First-principles data

crystal	space group	system	functional	remark	result
amorphous InGaZnO4 of low density (5.24 g/cm³)	-	O atom (bonded to 2 In and 2 Zn; 2.55 Å from the defect) at interstitial H (charge -1; as H on metal; nearest metals In at 1.8 Å, Zn at 2.0 Å, Zn at 2.4 Å, Zn at 2.5 Å and In at 3.2 Å)	r²SCAN	not checked against measurements; a learned potential made the glass; usually not the lowest form at this charge; without the cell's charged background, about 0.2 eV higher per unit of positive charge; with the core hole its sign may differ	initial-state chemical shift of the O 1s binding energy from its mean in the defect-free film -0.08 eV; O 1s binding energy shift without final-state effects, relative to the same atom in the absence of the defect -0.24 eV
alpha-Al2O3	R-3c	interstitial C	DD-RSH-CAM	a lower state may be missing; the host's gap may be too wide; this method missed its lab check	(4+/2+) defect level above the top of the valence band 4.66 eV; (4+/2+) defect level below the bottom of the conduction band 5.32 eV; (2+/0) defect level above the top of the valence band 5.96 eV; (2+/0) defect level below the bottom of the conduction band 4.02 eV; (0/-) defect level above the top of the valence band 6.20 eV; (0/-) defect level below the bottom of the conduction band 3.78 eV
aqueous conversion of [Co(H2NSO3)(H2O)5]⁺ (octahedral, quartet, ligand bound by 1 amide N) to [Co(H2NSO3)(H2O)4]⁺ (octahedral, quartet, ligand bound by 1 amide N and 1 sulfuryl O)	-	balanced by liquid water; ligand, in any protonation state: sulfamate	ωB97M-V/SMD//B3LYP-D4 with no outer waters	not checked against measurements	standard Gibbs energy change (ΔG°, 25 °C) 10.4 kJ mol⁻¹
amorphous Al2O3 sandwiched between TiN(001) electrodes with 5.2 additional O atoms/nm²	-	Ti atom (bonded to 4 N at 2.02 to 2.15 Å and 2 O at 2.03 to 2.22 Å; 2.2 Å from the defect's centre; in the electrode's outer plane) at an N vacancy (in the electrode's outer plane) in a stack	LAK ΔSCF on r2SCAN geometries	atoms' shifts narrowly missed their lab check; one small model of the interface; the stack has a lower, rebuilt form; includes a wider rearrangement of the stack; atoms move off their sites	Ti 2p binding energy shift with respect to the same atom without the defect -0.06 eV
Si-Si bond cleavage in SiH(SiH3)(OH)-SiH3 (a cluster model of silicon) by HF in aqueous solution	-	3 further explicit waters, etchant at 1 mol/L, associative path	PBE0-D3(BJ)/SMD//B3LYP-D4	this method missed its lab check	Gibbs free energy barrier at 25 °C (largest rise from the reactants or any preceding minimum) 89.5 kJ mol⁻¹; lg(k/s⁻¹) per bond from Eyring theory at 25 °C and c(etchant) = 1 mol/L -2.9
H adsorbed on clean Ru(0001), coverage 11.9 nm⁻²	-	0.76 nm² cell	r2SCAN+rVV10	-	Q_Bader (mean, before modification) of surface Ru that ends up bonded to 2 added H -0.06 e; mean QTAIM (Bader) atomic charge of surface Ru in the modified surface, 2 added H attached 0.14 e; average backbond length to Ru before the modification for surface Ru bound to 2 of the added H (intact backbonds only) 2.656 angstrom; average length of the unbroken Ru–Ru back bonds after surface modification, for surface Ru atoms with 2 added H attached 2.662 angstrom
amorphous SiO2 with 4.1 OH per 100 Å² of surface	-	tetrakis(tert-butoxo)hafnium adsorbed on a full inhibitor layer of butylphosphonic acid (bound by BuPO3H2 + OH* → PC4H10O3* + H2O; 3.4 per nm²), 1.45 nm² cell, gas at 10 Pa	transition-state theory on rev-vdW-DF2//r2SCAN+rVV10	not checked against measurements; crowded by its periodic images; one patch of a glass that a learned potential made; the slab has a lower form; with estimated vibrations	log10 θ_eq of the intact molecule at 250 °C, neglecting reactions -9.1
bare RuAl(110) surface	-	Si atom (in Cl2Si; bonded to 2 Cl, and to 2 Ru of the surface) of reacted SiHCl3 (split into Cl2Si (on Ru), H (on Ru) and Cl (on Al and Ru)), coverage 1.00 per nm²	RPBE ΔSCF on r2SCAN+rVV10 geometries	not checked against measurements; other products may be lower	Si 2p3/2 XPS chemical shift with respect to Si bound to H and 3 Cl in gas-phase SiHCl3, aligned to the vacuum level by adding the adsorbate-free surface's work function -4.48 eV